Cd2CoBr6 [P-31m, #162] by r2SCAN+U+rVV10 shifted to the HSE06 gap → onset of direct absorption at 1 per μm 3.82 eV, theoretical onset above band gap 0.22 eV, onset of direct absorption at 10 per μm 4.83 eV, direct absorption at 589 nm 0.00 per μm, efficiency of an ideal solar cell 0.5 μm thick by direct absorption 0.3 %
lukechangite Na3Ce2(CO3)4F by r2SCAN+U shifted to the HSE06 gap → onset of direct absorption at 1 per μm 6.70 eV, theoretical onset above band gap 2.08 eV, onset of direct absorption at 10 per μm 7.70 eV, direct absorption at 589 nm 0.00 per μm, efficiency of an ideal solar cell 0.5 μm thick by direct absorption 0.0 %
magnesium chloride diammoniate [Imma, #74] by r2SCAN+rVV10 shifted to the HSE06 gap → onset of direct absorption at 1 per μm 6.46 eV, theoretical onset above band gap 0.06 eV, onset of direct absorption at 10 per μm 7.57 eV, direct absorption at 589 nm 0.00 per μm, efficiency of an ideal solar cell 0.5 μm thick by direct absorption 0.0 %
Ba4Ce3O10 [I4/mmm, #139] by r2SCAN shifted to the HSE06 gap → onset of direct absorption at 1 per μm 4.82 eV, theoretical onset above band gap 0.48 eV, onset of direct absorption at 10 per μm 5.04 eV, direct absorption at 589 nm 0.00 per μm, efficiency of an ideal solar cell 0.5 μm thick by direct absorption 0.0 %
Sr2YAsO6 [R-3] by r2SCAN shifted to the HSE06 gap → onset of direct absorption at 1 per μm 6.50 eV, theoretical onset above band gap 0.75 eV, onset of direct absorption at 10 per μm 6.83 eV, direct absorption at 589 nm 0.00 per μm, efficiency of an ideal solar cell 0.5 μm thick by direct absorption 0.0 %
Li2V3SbO8 [R-3m] by r2SCAN+U shifted to the HSE06 gap → onset of direct absorption at 1 per μm 3.01 eV, theoretical onset above band gap 0.01 eV, onset of direct absorption at 10 per μm 3.01 eV, direct absorption at 589 nm 0.00 per μm, efficiency of an ideal solar cell 0.5 μm thick by direct absorption 4.4 %
CsKZnCl4 [P21/m, #11] by r2SCAN+rVV10 shifted to the HSE06 gap → onset of direct absorption at 1 per μm 6.16 eV, theoretical onset above band gap 0.09 eV, onset of direct absorption at 10 per μm 6.87 eV, direct absorption at 589 nm 0.00 per μm, efficiency of an ideal solar cell 0.5 μm thick by direct absorption 0.0 %
Na2BaMg(PO4)2 [P-3m1] by r2SCAN shifted to the HSE06 gap → onset of direct absorption at 1 per μm 7.38 eV, theoretical onset above band gap 0.50 eV, onset of direct absorption at 10 per μm 8.54 eV, direct absorption at 589 nm 0.00 per μm, efficiency of an ideal solar cell 0.5 μm thick by direct absorption 0.0 %
C13H12N2O2 [P-1, #2] by r2SCAN+rVV10 shifted to the HSE06 gap → onset of direct absorption at 1 per μm 3.58 eV, theoretical onset above band gap 0.07 eV, onset of direct absorption at 10 per μm 4.02 eV, direct absorption at 589 nm 0.00 per μm, efficiency of an ideal solar cell 0.5 μm thick by direct absorption 0.9 %
PbVF7 [P-1, #2] by r2SCAN+rVV10 shifted to the HSE06 gap → onset of direct absorption at 1 per μm 3.19 eV, theoretical onset above band gap 0.06 eV, onset of direct absorption at 10 per μm 3.31 eV, direct absorption at 589 nm 0.00 per μm, efficiency of an ideal solar cell 0.5 μm thick by direct absorption 2.8 %
C10H10Cl2 [P21] by r2SCAN+rVV10 shifted to the HSE06 gap → onset of direct absorption at 1 per μm 4.83 eV, theoretical onset above band gap 0.17 eV, onset of direct absorption at 10 per μm 4.87 eV, direct absorption at 589 nm 0.00 per μm, efficiency of an ideal solar cell 0.5 μm thick by direct absorption 0.0 %
CsBH4 [P42/nmc] by r2SCAN shifted to the HSE06 gap → onset of direct absorption at 1 per μm 6.96 eV, theoretical onset above band gap 0.03 eV, onset of direct absorption at 10 per μm 7.18 eV, direct absorption at 589 nm 0.00 per μm, efficiency of an ideal solar cell 0.5 μm thick by direct absorption 0.0 %
C13H17BrClNO2 [P21, #4] by r2SCAN+rVV10 shifted to the HSE06 gap → onset of direct absorption at 1 per μm 5.57 eV, theoretical onset above band gap 0.05 eV, onset of direct absorption at 10 per μm 5.59 eV, direct absorption at 589 nm 0.00 per μm, efficiency of an ideal solar cell 0.5 μm thick by direct absorption 0.0 %
RbCoF4 [P-1, #2] by r2SCAN+U shifted to the HSE06 gap → onset of direct absorption at 1 per μm 4.15 eV, theoretical onset above band gap 0.01 eV, onset of direct absorption at 10 per μm 4.81 eV, direct absorption at 589 nm 0.00 per μm, efficiency of an ideal solar cell 0.5 μm thick by direct absorption 0.0 %
K3Tl2Br5 [C2/m, #12] by r2SCAN+rVV10 shifted to the HSE06 gap → onset of direct absorption at 1 per μm 4.48 eV, theoretical onset above band gap 0.02 eV, onset of direct absorption at 10 per μm 4.89 eV, direct absorption at 589 nm 0.00 per μm, efficiency of an ideal solar cell 0.5 μm thick by direct absorption 0.0 %
Ag2ZnSnCl6 [R3] by r2SCAN shifted to the HSE06 gap → onset of direct absorption at 1 per μm 4.02 eV, theoretical onset above band gap 0.30 eV, onset of direct absorption at 10 per μm 4.12 eV, direct absorption at 589 nm 0.00 per μm, efficiency of an ideal solar cell 0.5 μm thick by direct absorption 0.0 %
BaSrSeF2 [P4mm, #99] by r2SCAN+rVV10 shifted to the HSE06 gap → onset of direct absorption at 1 per μm 3.49 eV, theoretical onset above band gap 0.03 eV, onset of direct absorption at 10 per μm 4.36 eV, direct absorption at 589 nm 0.00 per μm, efficiency of an ideal solar cell 0.5 μm thick by direct absorption 1.2 %
CaBi2TcO6 [P21/c, #14] by r2SCAN shifted to the HSE06 gap → onset of direct absorption at 1 per μm 2.95 eV, theoretical onset above band gap 0.20 eV, onset of direct absorption at 10 per μm 3.21 eV, direct absorption at 589 nm 0.00 per μm, efficiency of an ideal solar cell 0.5 μm thick by direct absorption 4.9 %
CsLaGe2O6 [C2/c, #15] by r2SCAN shifted to the HSE06 gap → onset of direct absorption at 1 per μm 5.75 eV, theoretical onset above band gap 0.33 eV, onset of direct absorption at 10 per μm 6.46 eV, direct absorption at 589 nm 0.00 per μm, efficiency of an ideal solar cell 0.5 μm thick by direct absorption 0.0 %
CeIrH6 [R-3m, #166] by r2SCAN shifted to the HSE06 gap → onset of direct absorption at 1 per μm 3.75 eV, theoretical onset above band gap 0.39 eV, onset of direct absorption at 10 per μm 5.59 eV, direct absorption at 589 nm 0.00 per μm, efficiency of an ideal solar cell 0.5 μm thick by direct absorption 0.4 %
SmScGe2O7 [C2, #5] by r2SCAN shifted to the HSE06 gap (remark: 4f levels left out) → onset of direct absorption at 1 per μm 5.86 eV, theoretical onset above band gap 0.08 eV, onset of direct absorption at 10 per μm 6.73 eV, direct absorption at 589 nm 0.00 per μm, efficiency of an ideal solar cell 0.5 μm thick by direct absorption 0.0 %
CsGaS2-mC16 [C2/c, #15] by r2SCAN+rVV10 shifted to the HSE06 gap → onset of direct absorption at 1 per μm 4.61 eV, theoretical onset above band gap 0.20 eV, onset of direct absorption at 10 per μm 5.00 eV, direct absorption at 589 nm 0.00 per μm, efficiency of an ideal solar cell 0.5 μm thick by direct absorption 0.0 %
C18H4CuF10N2O4 [P-1, #2] by r2SCAN+rVV10 shifted to the HSE06 gap → onset of direct absorption at 1 per μm 3.36 eV, theoretical onset above band gap 0.00 eV, onset of direct absorption at 10 per μm 5.30 eV, direct absorption at 589 nm 0.00 per μm, efficiency of an ideal solar cell 0.5 μm thick by direct absorption 1.3 %
CaScInCl6 [P-31c, #163] by r2SCAN+rVV10 shifted to the HSE06 gap → onset of direct absorption at 1 per μm 3.79 eV, theoretical onset above band gap 0.24 eV, onset of direct absorption at 10 per μm 3.94 eV, direct absorption at 589 nm 0.00 per μm, efficiency of an ideal solar cell 0.5 μm thick by direct absorption 0.3 %